{"compound": "hexagonal Y2InN", "space_group": "P63/mmc, #194", "method": "r²SCAN", "interband imaginary permittivity ε″ at 0.5 eV": 23, "interband imaginary permittivity ε″ at 0.75 eV": 22, "interband imaginary permittivity ε″ at 1 eV": 17, "interband imaginary permittivity ε″ at 1.25 eV": 11, "interband imaginary permittivity ε″ at 1.5 eV": 12, "interband imaginary permittivity ε″ at 2 eV": 12}
{"compound": "orthorhombic ZrTi2Nb", "space_group": "Pmma, #51", "method": "r²SCAN", "interband imaginary permittivity ε″ at 3 eV": 18, "interband imaginary permittivity ε″ at 5 eV": 9.7}
{"compound": "tetragonal LaPt2ZnGa", "space_group": "I-4m2, #119", "method": "r²SCAN", "interband imaginary permittivity ε″ at 3 eV": 14, "interband imaginary permittivity ε″ at 5 eV": 6.5}
{"compound": "tetragonal V4AlSn", "space_group": "P4/mmm, #123", "method": "r²SCAN", "interband imaginary permittivity ε″ at 3 eV": 25, "interband imaginary permittivity ε″ at 5 eV": 9.2}
{"compound": "monoclinic ScNbS4", "space_group": "C2/m, #12", "method": "r²SCAN+rVV10", "interband imaginary permittivity ε″ at 3 eV": 6.1, "interband imaginary permittivity ε″ at 5 eV": 9.0}
{"compound": "tetragonal Ta2RhAu", "space_group": "P4/mmm, #123", "method": "r²SCAN", "interband imaginary permittivity ε″ at 3 eV": 13, "interband imaginary permittivity ε″ at 5 eV": 11}
{"compound": "MgRh2Al", "space_group": "P4/mmm", "method": "r²SCAN", "interband imaginary permittivity ε″ at 0.5 eV": 23, "interband imaginary permittivity ε″ at 0.75 eV": 19, "interband imaginary permittivity ε″ at 1 eV": 18, "interband imaginary permittivity ε″ at 1.25 eV": 16, "interband imaginary permittivity ε″ at 1.5 eV": 16, "interband imaginary permittivity ε″ at 2 eV": 15}
{"compound": "tetragonal Sc5CoZn4", "space_group": "P4/mmm, #123", "method": "r²SCAN", "interband imaginary permittivity ε″ at 0.5 eV": 32, "interband imaginary permittivity ε″ at 0.75 eV": 13, "interband imaginary permittivity ε″ at 1 eV": 12, "interband imaginary permittivity ε″ at 1.25 eV": 12, "interband imaginary permittivity ε″ at 1.5 eV": 14, "interband imaginary permittivity ε″ at 2 eV": 14}
{"compound": "orthorhombic Y2IrPdIn4", "space_group": "Amm2, #38", "method": "r²SCAN", "interband imaginary permittivity ε″ at 3 eV": 14, "interband imaginary permittivity ε″ at 5 eV": 7.6}
{"compound": "tetragonal ZrMo2Al4", "space_group": "I4/mmm, #139", "method": "r²SCAN", "interband imaginary permittivity ε″ at 3 eV": 11, "interband imaginary permittivity ε″ at 5 eV": 11}
{"compound": "orthorhombic Ca3Cu2Zn2Si4", "space_group": "Immm, #71", "method": "r²SCAN", "interband imaginary permittivity ε″ at 0.5 eV": 30, "interband imaginary permittivity ε″ at 0.75 eV": 27, "interband imaginary permittivity ε″ at 1 eV": 24, "interband imaginary permittivity ε″ at 1.25 eV": 20, "interband imaginary permittivity ε″ at 1.5 eV": 12, "interband imaginary permittivity ε″ at 2 eV": 8.4}
{"compound": "Ta5NbSn2", "space_group": "P-4m2", "method": "r²SCAN", "interband imaginary permittivity ε″ at 3 eV": 17, "interband imaginary permittivity ε″ at 5 eV": 12}